Simulation summary

crystal & space group & method & result \\
\hline
Ba2Br6KRb & R3, No. 146 & r2SCAN+rVV10 & mean Bader charge (Rb) 0.85 e; mean Bader charge (K) 0.85 e; mean Bader charge (Ba) 1.57 e; mean Bader charge (Br) -0.81 e \\
Al$_7$Au$_2$Y$_3$ & Cmmm & r2SCAN & interband ε2 (0.5 eV) 47; interband ε2 (0.75 eV) 44; interband ε2 (1 eV) 30; interband ε2 (1.25 eV) 26; interband ε2 (1.5 eV) 23; interband ε2 (2 eV) 18 \\
AlHfPt$_5$ & P4/mmm & r2SCAN & mean Bader charge (Hf) 2.01 e; mean Bader charge (Pt) -0.85 e; mean Bader charge (Al) 2.22 e \\
Ba2PtGe & P21/m & r2SCAN & colour CIELAB (L*) 70; colour CIELAB (a*) -2; colour CIELAB (b*) 1; colour CIELAB (C*) 2 \\
InMgSr$_4$ & P4/mmm & r2SCAN & elastic constant (C11) 34.1 GPa; elastic constant (C12) 9.6 GPa; elastic constant (C13) 13.1 GPa; elastic constant (C33) 26.1 GPa; elastic constant (C44) 15.4 GPa; elastic constant (C66) 15.8 GPa \\
Cu$_2$Ga$_3$Mg$_2$ & C2/m & r2SCAN & mean Bader charge (Mg) 1.57 e; mean Bader charge (Cu) -0.95 e; mean Bader charge (Ga) -0.41 e \\
CoMg$_3$Y$_4$ & P4/mmm & r2SCAN & site moments (Co) 1.59 μB \\
Mg2Ag2Zn15 & R-3m & r2SCAN & calculated band gap 0.00 eV \\